Computed values

one-shot HSE06 on r²SCAN+rVV10 orbitals and geometries run on freestanding (001)-oriented ZrO2 thin film 6 cation layers thick, cut from the ferroelectric orthorhombic Pca2_1 phase, c as the polar axis, 1×2 supercell of area 53 Å², positive and negative faces capped with 2 OH⁻ and 2 H⁺ respectively, 1 Zr replaced by Ti in the cation layer nearest the negative face (remark: not checked against measurements) finished: solution energy (taking up rutile TiO2 and giving off monoclinic ZrO2) = -0.343 eV per Ti
LDA on r²SCAN+rVV10 geometries run on unsupported 6-cation-layer Hf0.5Zr0.5O2 (101) slab cleaved from the tetragonal P42/nmc phase, indexed on a 3.6 × 3.6 × 5.2 Å cell, Hf and Zr in alternate planes, bare, doped with 1 Ti for Hf per 45 Å² cell, dopants in the middle layers (remark: not checked against measurements) finished: solution energy (taking up rutile TiO2 and giving off monoclinic HfO2) = 0.170 eV per Ti, magnitude of the change on doping in the vacuum-level step = 0.02 eV